DFT results

r2SCAN+rVV10 gives one Ne atom in amorphous SnO2 (at one cell's bottleneck, in a ring of 5 Sn and 5 O atoms, centred 1.64 Å from the nearest atom of the undisturbed glass, closest contact Ne to O 2.19 Å) (remark: not checked against measurements; a learned potential made the glass) an activation energy for permeation, from the gas phase to the top of the easiest path through the glass of 2.71 eV, an overall diffusion barrier along the optimal minimum-energy path (MEP) through the glass, referenced to the lowest-energy site of 2.23 eV and a zero-point energy correction to the permeation barrier of 0.05 eV.

r2SCAN on r2SCAN+rVV10 geometries predicts that one N2 molecule in Si44O66 model of amorphous SiOₓ with x = 1.5 (at one cell's bottleneck, in a ring of 6 Si and 6 O atoms, centred 2.18 Å from the nearest atom of the undisturbed glass, closest contact N to O 2.58 Å) (remark: not checked against measurements; the glass is a bond-switching model) has an activation energy for permeation, from the gas phase to the top of the easiest path through the glass of 1.20 eV and an overall diffusion barrier along the optimal minimum-energy path (MEP) through the glass, referenced to the lowest-energy site of 1.20 eV.

PBE0-D3(BJ) on r2SCAN+rVV10 geometries gives one triplet O2 molecule in amorphous phase of MgAl2O4 (at the migration bottleneck of one glass model, centred 1.03 Å from the nearest atom before gas insertion, tightest contact 1.90 Å from guest O to host Al) (remark: not checked against measurements; a learned potential made the glass; bonds of the glass change; the search can miss sites where the gas takes an electron or reacts; for the intact gas, which may also react with the glass; the gas reacts beyond the saddle; the barrier is only a lower bound for its path; the gas is partly an ion, which semilocal DFT favours; some of the gas's spin passes to the glass; a lower path may be missing) an activation energy for permeation, from the gas phase to the top of the easiest path through the glass of 3.58 eV and an overall diffusion barrier along the optimal minimum-energy path (MEP) through the glass, referenced to the lowest-energy site of 2.61 eV.

rev-vdW-DF2 on r2SCAN+rVV10 geometries gives one He atom in amorphous phase of Ta3N5 (at one cell's bottleneck, in a ring of 4 Ta and 4 N atoms, centred 1.82 Å from the nearest atom of the undisturbed glass, closest contact He to N 2.04 Å) (remark: not checked against measurements; a learned potential made the glass) an activation energy for permeation, from the gas phase to the top of the easiest path through the glass of 1.79 eV and an overall diffusion barrier along the optimal minimum-energy path (MEP) through the glass, referenced to the lowest-energy site of 1.53 eV.

rev-vdW-DF2 on r2SCAN+rVV10 geometries gives one Ar atom in amorphous phase of LaAlO3 (at one cell's bottleneck, in a ring of 3 Al, 2 La and 5 O atoms, centred 1.95 Å from the nearest atom of the undisturbed glass, closest contact Ar to O 2.56 Å) (remark: not checked against measurements; a learned potential made the glass; bonds of the glass change) an activation energy for permeation, from the gas phase to the top of the easiest path through the glass of 3.05 eV and an overall diffusion barrier along the optimal minimum-energy path (MEP) through the glass, referenced to the lowest-energy site of 2.05 eV.

PBE0-D3(BJ) on r2SCAN+rVV10 geometries gives one He atom in borosilicate glass with four B to 15 Si (modelled as Si30B8O72) (at one cell's bottleneck, in a ring of 6 Si, 2 B and 8 O atoms, centred 2.07 Å from the nearest atom of the undisturbed glass, closest contact He to O 2.26 Å) (remark: not checked against measurements; the glass is a bond-switching model) an activation energy for permeation, from the gas phase to the top of the easiest path through the glass of 0.27 eV and an overall diffusion barrier along the optimal minimum-energy path (MEP) through the glass, referenced to the lowest-energy site of 0.31 eV.

rev-vdW-DF2 on r2SCAN+rVV10 geometries gives one Xe atom in amorphous phase of TiSi2O6 (at one cell's bottleneck, in a ring of 3 Ti, 6 Si and 9 O atoms, centred 1.66 Å from the nearest atom of the undisturbed glass, closest contact Xe to Ti 2.81 Å) (remark: not checked against measurements; a learned potential made the glass) an activation energy for permeation, from the gas phase to the top of the easiest path through the glass of 2.17 eV and an overall diffusion barrier along the optimal minimum-energy path (MEP) through the glass, referenced to the lowest-energy site of 2.32 eV.